{"formula": "Ga₃MoO₆", "sg": "Cm", "xc": "r2SCAN+U", "largest atomic magnetic moment [μ_B]": 1.71, "magnetisation μ_0M [T]": 0.00, "energy of the lowest non-ferromagnetic order relative to the ferromagnetic state [meV per magnetic atom]": -102}
{"formula": "vanadium(V) oxide arsenate(101) surface", "sg": "P1", "xc": "r²SCAN", "remark": "perhaps lowered by a distortion", "surface energy γ [J/m²]": 0.33}
{"formula": "Nb₄In₉Si", "sg": "Cmme", "xc": "the learned potential PET-MAD, at its own relaxed structure and not DFT's", "volume after relaxation with a machine learning potential [Å3/atom]": 22.79, "formation energy ΔE_f with structures relaxed and evaluated by a machine-learned interatomic potential [eV atom⁻¹]": -0.111, "formation energy with respect to competing phases, with relaxations and energies from the same ML interatomic potential [meV atom⁻¹]": 118}
{"formula": "Ag₂OF", "sg": "P-6m2", "xc": "r²SCAN", "mean atomic volume [Å3/atom]": 14.3}
{"formula": "Ti₂RuO", "sg": "P-6m2", "xc": "r²SCAN", "net magnetization [Bohr magnetons per atom]": 0.00}
{"formula": "ordered W₀.₅Mo₀.₅O₂", "sg": "Pmc2₁", "xc": "r2SCAN+U", "net magnetization [Bohr magnetons per atom]": 0.67}
{"formula": "Bi2Te", "sg": "P-3m1", "xc": "r2SCAN+rVV10", "incompressibility [GPa]": 35}
{"formula": "Ti₄Co₆Rh₂In₃Ge", "sg": "R-3m", "xc": "r²SCAN", "D_calc [g/cm³]": 8.58, "energy relative to the most stable decomposition products [meV atom⁻¹]": 36, "cohesive energy per atom [eV atom⁻¹]": 4.73, "Fermi-level density of states [per eV per atom]": 0.35}